First-principles data

| Formula | Theory | Remark | Segregation energy from the same defect in bulk TiN (negative if bound) [eV] |
|---|---|---|---|
| diffusion of the O interstitial or interstitialcy along the Σ13 (510)[001] symmetric tilt grain boundary in rock-salt TiN | r²SCAN | not checked against measurements | -6.13 |